Calculated properties

At the AMSET (r²SCAN's bands fitted to HSE06's, with spin-orbit coupling) level, orthorhombic ordered Ga0.5Al0.5N (Pmc21, orthorhombic) (temperature: 300, bands: hse06, carriers: holes, doping: 19) shows a Seebeck coefficient with 10¹⁹ holes per cm³ at 300 K by AMSET of 421 μV/K, a peak power factor with holes at 300 K by AMSET of 33.5 μW/(cm K²), a peak power factor with holes at 300 K by AMSET along the best axis of 36.9 μW/(cm K²), a ratio of the best axis's peak power factor with holes at 300 K by AMSET to the worst axis's at that doping of 1.2 and a peak figure of merit with holes at 300 K for an assumed lattice of 0.54. At the DFT-r2SCAN level, half-Heusler LiCdAs (F-43m, cubic) shows a shear modulus of 34 GPa and a Young's modulus of 84 GPa. At the DFT-HSE06 level, rhombohedral GeSb2PTeI3 (R3m, rhombohedral) shows a calculated least direct gap of 0.63 eV. According to r²SCAN+rVV10, tetragonal Y4Sb3Te5 (P-4m2, tetragonal) has a formation energy of -1.33 eV per atom.